Calculated properties

When monoclinic CdAt₃ in C2 is calculated with LDA, the elastic-constant Debye temperature TD is 85.08 K.

We ran MN15-L on trigonal MgCd₂Zn₃O₆ in P3m1 and found that its calculated minimum direct energy gap is 0.303 eV.

We ran rev-vdW-DF2 on tetragonal Cs₂PbI₂At₂ in I4/mmm (at 1.5 gigapascals) and found that its calculated minimum direct energy gap is 1.586 eV.

We ran MACE-MPA-0 (machine-learned potential) on LaPtBiO6 in P312 (remark: without LO-TO splitting) and found that its highest phonon wavenumber at q = 0 (without LO–TO splitting) is 574 cm-1.

When monoclinic Sn₂TiSe₆ in C2/m is calculated with HSE06 (remark: doubtful: it includes the strain energy of another functional's geometry), the formation energy per atom is -0.59 eV atom⁻¹.

When cubic Mg₆ZrO₈ in Fm-3m is calculated with PBEsol+U+D3(BJ)-ATM, the isotropic Poisson ratio (VRH) is 0.211, the longitudinal wave velocity of the polycrystalline aggregate is 8.269 km s⁻¹, the transverse sound velocity vt of the polycrystalline aggregate is 5.005 km s⁻¹ and the elastic-constant Debye temperature TD is 756.9 K.

When tetragonal CuScSe₂ in I-42d is calculated with PBEsol (remark: doubtful), the static k value is 11.7.

We ran r2SCAN on tetragonal Ca₂InO₃F in P4/nmm and found that its V/N is 14.5 Å^3/atom.

When orthorhombic Ga₂In₄N₃As₃ in Pmm2 is calculated with HSE06, the formation energy per atom is -0.01 eV atom⁻¹.

When Ti2W2Co2CuPt in Fmmm is calculated with r2SCAN+rVV10, the V/N is 13.5 Å^3/atom.

We ran Stillinger-Weber (force field) on rhombohedral CdHgZn₃S₅ in R3m and found that its bulk modulus is 84 GPa.

When In2Ga4AsP3BiSb in C2 is calculated with optB86b-vdW (remark: doubtful: it includes the strain energy of another functional's geometry), the formation energy per atom is -0.14 eV atom⁻¹.

When rhombohedral NiSnTe₂ in R-3m is calculated with PBEsol, the ρ × λ (directional average) is 8.444 10⁻¹⁶ Ω m², the in-plane ρλ product is 9.101 10⁻¹⁶ Ω m², the ρλ product along [001] is 7.379 10⁻¹⁶ Ω m², the isotropic Poisson ratio (VRH) is 0.319, the longitudinal wave velocity of the polycrystalline aggregate is 3.800 km s⁻¹ and the transverse sound velocity vt of the polycrystalline aggregate is 1.959 km s⁻¹.

When triclinic H₂AlBr₅ in P1 is calculated with rVV10 (remark: without LO-TO splitting), the highest phonon wavenumber at q = 0 (without LO–TO splitting) is 2253 cm-1.

When trigonal MgCd₂Zn₃Se₆ in P3m1 is calculated with r2SCAN+D3(BJ)-ATM, the hole effective mass (harmonic mean over directions) is 0.419 m_e.

When triclinic In₂SnSe₅ in P1 is calculated with HSE06 (remark: without LO-TO splitting), the highest phonon wavenumber at q = 0 (without LO–TO splitting) is 261 cm-1.